First-principles data

BH3/Ir(211) adsorption system; detailed balance with unit sticking on optB88-vdW//rev-vdW-DF2 (remark: the same calculation in rev-vdW-DF2 missed its lab check on binding energies; some starts fell apart, so it may be short-lived); log10 of the desorption rate constant in s⁻¹ (200 °C): -7.2; log10 of the desorption rate constant in s⁻¹ (300 °C): -3.1; log10 of the desorption rate constant in s⁻¹ (400 °C): -0.2
diamond cubic elemental silicon, substitutional vanadium dopant, in the growth that favours it most, with chemical potentials relative to the elements of -1.39 eV for V and 0 eV for Si; r2SCAN with HSE06 band edges (remark: not checked against measurements); formation energy with Fermi level at valence band top (charge +1): 3.97 eV; formation energy with Fermi level at valence band top (charge -1): 4.45 eV; formation energy with Fermi level in mid gap: 3.88 eV
LiF(100) facet, top Li atom (originally bonded to 5 F) carrying 1 NMe3, 1.18 nm² cell; r2SCAN+rVV10; Bader charge of the Li atom: 0.91 e; total Bader charge of the ligands: 0.00 e; outward displacement of the Li atom: 0.26 Å; length of the Li atom's shortest bond to the surface: 2.02 Å; number of the Li atom's remaining bonds to the surface: 5
two-atom system of uncharged K and V in free space, lowest electronic state found, relative to the separate atoms; scalar-relativistic LDA (remark: not checked against measurements); interaction energy (1.8 Å apart): 1.878 eV; interaction energy (2 Å apart): 0.561 eV; interaction energy (2.2 Å apart): -0.024 eV; interaction energy (2.4 Å apart): -0.547 eV; interaction energy (2.6 Å apart): -0.859 eV
Mn substituting for Al at the Σ5 (310)[001] symmetric tilt grain boundary in L12 Al3Sc, substituting on the most compressed Al site, one solute atom per 1.06 nm²; r²SCAN (remark: not checked against measurements); segregation energy from a substitutional site in bulk Al3Sc (negative if bound): -0.10 eV
two-atom system of uncharged Ge and W in free space, lowest electronic state found, spin-unrestricted; scalar-relativistic r2SCAN; net number of unpaired spins (1.5 Å apart): 4; net number of unpaired spins (1.6 Å apart): 4; net number of unpaired spins (1.8 Å apart): 4; net number of unpaired spins (2 Å apart): 4; net number of unpaired spins (2.2 Å apart): 4
a regular Si-Si bond near the interface of SiO2 on Si(001), 0.2 Å into the amorphous SiO2 from interface 2, total charge 0, reaction: Si-Si + HCl → Si-Cl + H-Si; HISS (remark: one path at one site in one model; an end point may not be fully relaxed; more than one step, with one saddle converged; not checked against measurements); forward barrier: 2.92 eV
dried amorphous SiO2, with strained, exposed Si and 1.4 free OH per nm², N atom (in C6H16HfN2; bonded to 2 C and Hf) of reacted Hf(NEtMe)4 (split into C6H16HfN2 (on O and Si) and 2 × C3H8N (on Si)), coverage 0.69 per nm²; PBEsol ΔSCF on r2SCAN+rVV10 geometries (remark: its lab check passed, but had no case like this; one small patch, and a learned potential made the glass; the surface is metastable, as it has a lower form; other products may be lower); core-level N 1s binding energy (from the vacuum level of the adsorbate-free surface, calibrated to one measured line): 403.40 eV
Ruddlesden-Popper Sr3Ti2O7 with 2 Ca for Sr in 2 formula units, lowest arrangement found, stress-free, space group Cc; HSE06 on r2SCAN+rVV10 geometries (remark: not checked against measurements); theoretical band gap: 3.55 eV
single P-for-Co substitution 0.2 Å under the mixed Al–Co termination of CoAl(110), P relaxes off the site; RPBE on rescaled rev-vdW-DF2 geometries (remark: the same calculation in rev-vdW-DF2 missed its lab check on pure metals); substitution energy (P taken from gaseous PH3 minus 3/2 H2, Co returned to ferromagnetic solid Co): 0.07 eV; segregation energy (from the like site 4.1 Å deep, negative if this site is favored): -2.38 eV
W(NH2)3⁺ → NH2⁺ + W(NH2)2 (gas phase); ωB97M-V//ωB97X-D3(BJ) (remark: not checked against measurements; a ground state's spin is unsure); dissociation energy at 0 K: 9.04 eV
Ti2CN [I41/amd], H bound to the Ti vacancy, H next to 1 C, including the vacancy's formation, H taken from H2 gas, removed Ti referred to the pure element; RPBE on rescaled r2SCAN geometries (remark: not checked against measurements); solution energy (without zero-point energy): 5.06 eV; solution energy (with zero-point energy from r2SCAN): 5.16 eV
ZrO2(-111) (monoclinic, hydroxylated, bridging OH at 4.5 nm⁻²), C atom (in C6H18N3O3Zr; bonded to 3 H and N; one of 5 alike) of the adsorbed product of the step O-Zr(NMe2)3* + O3 → O-Zr(NMe2)2(NMeCH2-OOOH)* (earlier: Zr(NMe2)4 binds at O-H and loses NMe2 as HNMe2), coverage 0.75 per nm²; r2SCAN on r2SCAN+rVV10 geometries (remark: the product may have lower forms); Bader charge of C (ground state): 0.41 e; Bader charge of C (with the core hole, counting its charge): -0.74 e; adsorbate's gain of Bader electrons with the core hole (which overstates the charge transfer): 0.19; range of the initial-state C 1s shifts over the like atoms (highest less lowest): 0.57 eV
substitutional nitrogen impurity (N_O) in amorphous In-Ga-Zn-O of composition In:Ga:Zn = 2:1:1, at an O site originally bonded to Zn at 1.92 Å, Zn at 2.02 Å, In at 2.09 Å, In at 2.15 Å; HISS (remark: a learned potential made the glass; not checked against measurements, and a related check on crystals missed; a single hole may be bound too weakly; one site in one model); transition level below conduction band (+1/0): 1.01 eV; transition level below conduction band (0/-1): 1.60 eV; transition level above valence band (+1/0): 2.14 eV; transition level above valence band (0/-1): 1.55 eV
gas-phase reaction IF5 → IF4 + F; a collision-limit estimate on ωB97M(2)//PBE0-D3(BJ) (remark: not checked against measurements); log10 of an upper bound on the high-pressure rate constant in s⁻¹ (200 °C): -23.7; log10 of an upper bound on the high-pressure rate constant in s⁻¹ (300 °C): -16.4; log10 of an upper bound on the high-pressure rate constant in s⁻¹ (400 °C): -11.3
bcc Mo Σ5 (210)[001] symmetrical tilt grain boundary containing Cu, substituting for Mo, 1.13 solute atoms per nm²; LAK + Landauer transport (remark: the same calculation in r2SCAN missed its lab check on pure metals' clean boundaries; may not be converged); specific resistance added to the clean boundary's: -0.018 fΩ m²; specific resistance: 0.974 fΩ m²; mean electron reflection probability: 53.2 %; Landauer conductance per area: 0.5462 ×10¹⁵ S/m²
the reaction CH2CHC* → CHCHC* + H* on Al-terminated Al3Ta(110); r2SCAN+rVV10//rev-vdW-DF2 (remark: the same calculation in rev-vdW-DF2 missed its lab check); activation barrier from the adsorbed reactant: 1.30 eV
H segregated to the Σ11 (113)[1-10] symmetric tilt GB in face-centred cubic Al, interstitial, 1.08 solute atoms per nm²; r2SCAN + Landauer transport (remark: this method missed its lab check on pure metals' clean boundaries; may not be converged); specific resistance added to the clean boundary's: 0.012 fΩ m²; specific resistance: 0.358 fΩ m²; mean electron reflection probability: 34.0 %; Landauer conductance per area: 0.9480 ×10¹⁵ S/m²
wurtzite-phase Al0.67Sc0.33N (0001) layer between two grounded V-terminated VN (111) contacts, 8 cation planes thick, ordered alloy with zigzag chains of the rarer cation, rock-salt VN strained to fit the film, abrupt single-domain model; PBEsol on r2SCAN+rVV10 geometries (remark: the same calculation in r2SCAN+rVV10 missed its lab check; an electrode reconstructed; includes any change in the interface's bonding); change in the electron barrier on polarization switching (pointing away from the electrode minus toward it): -0.70 eV
SnF3⁻ formation by electron attachment to gas-phase SnF4 with loss of a neutral fluorine atom; CCSD(T)//ωB97X-D3(BJ) (remark: not checked against measurements); thermochemical threshold energy at 0 K: 0.50 eV
the gas-phase dissociation BHMe → BMe + H; PBE0-D3(BJ)//ωB97X-D3(BJ) (remark: not checked against measurements); bond dissociation energy at 0 K: 3.32 eV
osmium(IV) oxide [P42/mnm], r2SCAN structure; GGA-PBEsol; mean Fermi velocity: 3.69 ×10⁵ m/s
aqueous-phase ligand exchange between [GaCl3(H2O)] and Cl⁻ yielding [GaCl4]⁻ + H2O; ωB97M-V/C-PCM//B3LYP-D4 with no outer waters (remark: the same calculation in ωB97M-V/SMD missed its lab check); log10 of the binding constant at 25 °C: 11.1
the gas-phase abstraction Ru(cymene)(chd) + H → Ru(cyclo[C(C(CH3)2)CHCHC(CH3)CHCH])(chd) + H2, chd: 1,3-cyclohexadiene, cymene: p-cymene; PBE0-D3(BJ)//ωB97X-D3(BJ) (remark: the same calculation in ωB97M-V missed its lab check on transition metals' reaction enthalpies); reaction enthalpy at 298 K: -66.7 kJ/mol